First-principles data

With DFT-HSE06, we obtain for intermetallic Co$_3$Cu$_4$Ni (space group No. 6) (remark: doubtful: it includes the strain energy of another functional's geometry) a formation energy of 0.05 eV per atom.
Calculations on a 2D sheet of ordered Hf$_{0.75}$Ti$_{0.25}$SSe (space group No. 6) (layer count 1) with r2SCAN+rVV10 (remark: doubtful: it includes the strain energy of another functional's geometry) yield a formation energy of -1.57 eV per atom.
Calculations on scandium manganese phosphide (ScMn$_4$P$_2$) (space group No. 136) with SevenNet-l3i5 (machine-learned potential) yield a formation energy of -0.73 eV per atom.
With r2SCAN+rVV10, we obtain for intermetallic VPt$_8$ (space group No. 139) a formation energy of -0.30 eV per atom.
Calculations on CaPdSeO$_6$ (space group No. 149) with DFT-HSE06 yield a formation energy of -1.16 eV per atom.
With SCAN+rVV10, we obtain for RbLaTl2Br6 (space group R3, No. 146) (remark: doubtful: it includes the strain energy of another functional's geometry) a formation energy of -1.79 eV per atom.
Calculations on tantalum aluminum silicide (Ta$_5$AlSi$_2$) (space group No. 140) with PET-OMAD-S (machine-learned potential) yield a formation energy of -0.55 eV per atom.
With DFT-PBEsol, we obtain for CaFeO$_2$Cl (space group No. 12) a formation energy of -2.00 eV per atom.
Calculations on Hf3Ti2S5Se5 (space group Cm) with HSE06+D3(BJ) (remark: doubtful: it includes the strain energy of another functional's geometry) yield a formation energy of -1.56 eV per atom.
Calculations on CoPd2Se4 (space group C2/m) with PET-OMat-S (machine-learned potential) yield a formation energy of -0.27 eV per atom.
Calculations on Au$_8$In$_2$SnPbSb$_4$ (space group No. 65) with r2SCAN+SOC (remark: doubtful: it includes the strain energy of another functional's geometry) yield a formation energy of -0.08 eV per atom.
Calculations on ordered Ba$_{0.75}$Ca$_{0.25}$Te (space group No. 65) with PET-MAD-S 1.6 (machine-learned potential) yield a formation energy of -2.08 eV per atom.